Simulation summary

r2SCAN+rVV10 run on Pt (001) coating on Zr-terminated CaZrO3 (010) finished: spacing = 2.07 Å
r2SCAN+rVV10 run on Re (0001) coating on Pb-terminated PbTiO3 (100) finished: spacing = 2.43 Å
r2SCAN+rVV10 run on Mo (110) coating on LiNbO3 (11−20) finished: spacing = 1.42 Å
r2SCAN+rVV10 run on Ru (0001) coating on Ca-terminated CaSnO3 (010) finished: spacing = 2.37 Å
r2SCAN+rVV10 run on CoAl (110) coating on Sr-terminated SrZrO3 (101) finished: spacing = 2.36 Å
r2SCAN+rVV10 run on Rh(001) on Al2O3(0001) (corundum structure) finished: spacing = 2.08 Å
r2SCAN+rVV10 run on W (110) coating on HfSiO4 (100) finished: spacing = 1.94 Å
r2SCAN+rVV10 run on Ce(001) on KMgF3(110) (cubic perovskite structure) finished: spacing = 1.79 Å
r2SCAN+rVV10 run on Pt (111) coating on SrMoO4 (112) finished: spacing = 1.92 Å
r2SCAN+rVV10 run on Ta(110) on LiTaO3(11−20) (lithium niobate structure) finished: spacing = 1.30 Å
r2SCAN+rVV10 run on Zr (0001) coating on CaO (001) finished: spacing = 2.55 Å
r2SCAN+rVV10 run on Re(0001) on YF3(111) (β-YF3 structure) finished: spacing = 2.13 Å